Relaxed structures from a DFT study of the gas-phase protolysis SiH2I2 + CH3SH → SiH2ISCH3 + HI

They can include metastable forms and fragments. Learned potentials proposed many of the starting structures.

A free molecule (1 C, 5 H, 1 I, 1 S and 1 Si atoms, singlet), relaxed in ωB97X-D3(BJ):
9
pbc="F F F"
C 0.706 -0.432 -1.276
H -0.085 -1.19 -1.358
H 1.158 -0.279 -2.265
H 1.48 -0.772 -0.575
S 0.026 1.166 -0.751
Si -0.838 0.568 1.071
H -1.479 1.757 1.669
H -1.803 -0.537 0.874
I 0.835 -0.281 2.613
